Simulation summary

the aqueous equilibrium [WO4]²⁻ + HF ⇌ [WO3F(OH)]²⁻ was studied in r2SCAN-D4/SMD//B3LYP-D4 with 12 explicit outer waters (remark: not checked against measurements, and ωB97M-V/SMD's mean absolute error on binding constants is 1.8 log units), where its log10 of the equilibrium constant at 25 °C equals -0.4. Within r2SCAN-D4/SMD//B3LYP-D4, the cleavage of the silicon–chlorine bond by aqueous F⁻ on a halogen-etched silicon surface modeled as a Si(SiH₃)₃–Cl cluster (1 further explicit water, etchant at 1 mol/L, associative path) (remark: this method missed its lab check; rough, as its top isn't a saddle; with so few waters the separated reactants lie too high, so the etchant seems too reactive) is found to have a Gibbs energy barrier at 25 °C (largest rise from the reactants or any minimum reached first) of 39.3 kJ/mol and a log10 of the Eyring rate per bond in s⁻¹ (25 °C, 1 mol/L of etchant) of 5.9. Within PBEsol on HSE06 geometries, Ca on In's site in bixbyite In2O3 (space group Ia-3) (charge 0, spin 1/2, on the In site with 6 O at a mean 2.18 Å, about C1 symmetry, nucleus: In with 5 O at 2.08 to 2.21 Å, 2.53 Å from the atom with the most spin) (remark: a lower, rearranged state exists; the isotropic part lacks core polarization) is found to have an isotropic ¹¹⁵In hyperfine coupling a of -126 MHz and an axial ¹¹⁵In hyperfine coupling b (A∥ = a + 2b) of -1.58 MHz. Within PBEsol + Boltzmann transport with a constant relaxation time, LaMg2Ni (space group Cmcm) (r2SCAN structure, axes a < c < b) (remark: the same calculation in r2SCAN missed its lab check on Hall coefficients for a constant mean free path; a component's sign depends on the scattering that is assumed; so anisotropic that a polycrystal's value can lie far from the mean) is found to have an ordinary weak-field Hall coefficient at 295 K (negative if electron-like) (field along a) of 8.26 ×10⁻¹⁰ m³/C, an ordinary weak-field Hall coefficient at 295 K (negative if electron-like) (field along b) of -1.41 ×10⁻¹⁰ m³/C, an ordinary weak-field Hall coefficient at 295 K (negative if electron-like) (field along c) of -7.78 ×10⁻¹⁰ m³/C and an ordinary weak-field Hall coefficient at 295 K (negative if electron-like) (averaged over directions) of -0.309 ×10⁻¹⁰ m³/C. A Si atom (bonded to N and 3 C) of intact adsorbed trimethyl(pyrrolidino)silane on bare (0001)-oriented ruthenium surface (θ = 0.99 nm⁻²) was studied in r2SCAN+rVV10, where its bond length Si-N equals 1.81 Å, its shortest bond length Si-C equals 1.86 Å, its longest bond length Si-C equals 1.88 Å and its height above the adsorbate-free surface's top heavy atom equals 3.4 Å. the gas-phase dissociation MoO2EtCl → MoO2Cl + C2H5 was studied in r2SCAN-D4//ωB97X-D3(BJ) (remark: not checked against measurements), where its bond dissociation energy at 0 K equals 2.77 eV. Within HSE06 on r2SCAN geometries, an In atom (bonded to 6 O; 3.54 Å from the defect) at an O vacancy holding two H (charge +2; as one H on metal and a hydroxyl; the missing O was bonded to 3 In and 1 Ga; nearest metals Ga at 1.9 Å, In at 2.3 Å, In at 2.4 Å, In at 2.6 Å and In at 3.5 Å) in InGaZnO₄ in a low-density amorphous state at 5.53 g/cm³ (remark: such values missed their lab check, which had only other elements; a learned potential made the glass; includes a lasting rearrangement of the glass; the sign means little, as η is near 1) is found to have a quadrupole coupling C_Q of ¹¹⁵In of 219 MHz. Within unimolecular rate theory on ωB97M(2)//PBE0-D3(BJ), gaseous Ni(CO)4 (10 Pa partial pressure, N₂ buffer gas at 100 Pa) (remark: the same calculation in ωB97M-V missed its lab check on main-group rates) is found to have a log10 of an upper bound on the total one-step unimolecular decomposition rate in s⁻¹ (100 °C) of -3.8, a log10 of an upper bound on the total one-step unimolecular decomposition rate in s⁻¹ (200 °C) of 0.3, a log10 of an upper bound on the total one-step unimolecular decomposition rate in s⁻¹ (300 °C) of 2.6, a log10 of an upper bound on the total one-step unimolecular decomposition rate in s⁻¹ (400 °C) of 3.9 and a temperature at which an upper bound on the total one-step unimolecular decomposition rate reaches 0.01 s⁻¹ of 135 °C.